| Compound | Space group | Method | r2SCAN electron mean free path at 300 K [nm] |
|---|---|---|---|
| tetragonal InLaTe | P4/nmm | phonons alone in r2SCAN, at 300 K | 2.3 |